Simulation summary

## Cu2MgSe2 (P-4m2), +0.5% uniaxial strain along [100]
DFT (PBEsol) results
elastic strain energy: 0.098 meV/atom
σ (uniaxial, tension positive): 0.335 GPa

## ordered BaZr0.5Ti0.5O3 (Fm-3m), +1% uniaxial strain along [001], other dimensions held
PET-MAD-S 1.6 (machine-learned potential) results
elastic strain energy: 1.289 meV/atom
σ (uniaxial, tension positive): 2.927 GPa

## Bi7Cs3Se12 (Cm), -1% uniaxial strain along [100]
PET-OMat-S+D3(BJ) (machine-learned potential) results
elastic strain energy: 0.336 meV/atom
σ (uniaxial, tension positive): -0.328 GPa

## hexagonal Gd2O3, +1% biaxial strain in the (0001) plane, other dimensions held
LDA (VWN) results
remark: doubtful: it includes the strain energy of another functional's geometry
elastic strain energy: 11.92 meV/atom

## 4H-CSi (P63mc), +0.8% biaxial strain in the (0001) plane
DFT (PBE) results
elastic strain energy: 2.348 meV/atom
mean in-plane normal stress in the tension-positive convention: 4.493 GPa

## antiperovskite Ca3SnO (Pm-3m), +1.5% biaxial strain in the (001) plane, other dimensions held
DFT (PBEsol) results
elastic strain energy: 4.312 meV/atom
mean in-plane normal stress in the tension-positive convention: 2.074 GPa

## wurtzite ZnS (P63mc), -3.6% biaxial strain in the (11-20) plane, other dimensions held
PET-OMat-S (machine-learned potential) results
elastic strain energy: 29.17 meV/atom
mean in-plane normal stress in the tension-positive convention: -6.792 GPa

## cadmoselite (CdSe), -2% uniaxial strain along [0001]
PET-OMat-S (machine-learned potential) results
elastic strain energy: 2.115 meV/atom
σ (uniaxial, tension positive): -1.120 GPa

## ordered Ta0.5Nb0.5As0.5P0.5 (Imm2), +1.6% uniaxial strain along [010]
PET-OMat-S (machine-learned potential) results
elastic strain energy: 2.466 meV/atom
σ (uniaxial, tension positive): 2.920 GPa

## PbS3Sn (R3m), +1.6% biaxial strain in the (0001) plane
rev-vdW-DF2 results
elastic strain energy: 2.409 meV/atom
mean in-plane normal stress in the tension-positive convention: 0.966 GPa

## O4SiTi (C2), +1% biaxial strain in the (001) plane
DFT (PBE) results
elastic strain energy: 1.857 meV/atom
mean in-plane normal stress in the tension-positive convention: 1.548 GPa

## ordered In0.25Ga0.75Sb (Pmm2), +3.6% shear strain between [001] and [100]
PBE+D3 results
elastic strain energy: 4.110 meV/atom
shearing stress (τ): 1.203 GPa

## K2GeF6 (P-3m1), -0.5% uniaxial strain along [0001]
r2SCAN meta-GGA results
elastic strain energy: 0.139 meV/atom
σ (uniaxial, tension positive): -0.259 GPa

## ordered Mg0.6Zn0.4O (R-3m), +1.12% shear strain between [1-100] and [11-20]
DFT (PBEsol) results
elastic strain energy: 0.360 meV/atom
shearing stress (τ): 1.180 GPa

## tetragonal scheelite BiO4V, +0.75% uniaxial strain along [110]
DFT (PBEsol) results
elastic strain energy: 0.289 meV/atom
σ (uniaxial, tension positive): 1.140 GPa

## Co3S4 (Fd-3m), +1.6% uniaxial strain along [001], other dimensions held
PET-MAD-S 1.6 (machine-learned potential) results
elastic strain energy: 2.632 meV/atom
σ (uniaxial, tension positive): 3.609 GPa